First-principles data

1. tetragonal TiTaAl₆ in P4/mmm, tetragonal: LAK density of states within about 0.4 eV of the Fermi level 0.280 states/eV per atom